Computed values

## Tl2Ti2BrCl5 (C2)
r2SCAN+U+rVV10 results
volume: 26.1 Å³ per atom